First-principles data

Formula, Symmetry, System, Method, Remark, Result
Mo₄CoGaSe₅S₃, Cm, -, PBEsol+DMFT, -, largest paramagnetic-state d-shell local moment at long times 1.562 Bohr magnetons; largest instantaneous d-shell magnetic moment 1.831 Bohr magnetons
BiGaTeO₆, P312, "(112̄0)-oriented surface, 10.4 Å slab", SevenNet-l3i5 (machine-learned potential), -, γ_surf 0.93 J m-2
PdNi₂Si₄, R3̄m, "Ga substitutional on Si (9-fold site), on 1 of 16 sublattice sites", r2SCAN+SOC, doubtful: it includes the strain energy of another functional's geometry, ΔE_sub -0.08 eV
15R-SiC, R3m, "Nb substituting for Si (site 2 of 5), 1 in 20", PBEsol, "doubtful: the moment doesn't fit the electron count, so bands are partly filled on this k-mesh", total spin moment per cell 0.837 Bohr magnetons; max. atomic spin moment m_s 0.322 Bohr magnetons
In₂Ga₂AlAs₅, I4̄m2, "Pb substitutional on In, on 1 of 6 sublattice sites", TASK, -, calculated largest eigenvalue gap in the neighborhood of the Fermi level 0.702 eV; calculated highest occupied to lowest unoccupied eigenvalue gap 0.000 eV
BaCuMnSe₃, Cmcm, "(1 1 0)-oriented surface, 3.8 Å slab", r2SCAN+SOC, -, ionisation energy 4.61 eV
RuCoNiAl, I4̄m2, "(1 0 0)-oriented surface, 7.2 Å slab", HSE06, -, density of states within about 0.2 eV of the Fermi energy 0.235 states/eV per atom; spin polarization ratio near the Fermi energy 8.03 %; max. atomic spin moment m_s 1.999 Bohr magnetons
CuIn₃P₂S₂, P4̄m2, "Ga substitutional on In (next to 2 P and 2 S), on 1 of 12 sublattice sites", N12, -, calculated largest eigenvalue gap in the neighborhood of the Fermi level 0.287 eV; calculated highest occupied to lowest unoccupied eigenvalue gap 0.287 eV